An O atom (bonded to 2 In, 1 Ga and 1 Zn; to 2 In and 1 Ga without the defect; 3.56 Å from the defect) at interstitial H (charge -1; as a hydroxyl; nearest metals Ga at 2.4 Å, Zn at 2.6 Å, Ga at 2.6 Å, In at 2.7 Å and In at 2.9 Å) in a-InGaZnO₄ (cooling rate 3 K/ps) was studied in HSE06 on r²SCAN geometries (remark: such values missed their lab check; a learned potential made the glass; metals trap two of the electrons, and in HSE06 such forms are almost never as stable as charge +1; includes a lasting rearrangement of the glass), where its electric quadrupole coupling constant C_Q of the O-17 nucleus equals -1.93 MHz.